[PBE] Cu2InAlO4 (space group P-3m1), on the lattice of Cu2GaAlO4: average distance from each atom to its closest neighbor = 1.858 Å, average In-site bond length (6 nearest neighbors) = 2.093 Å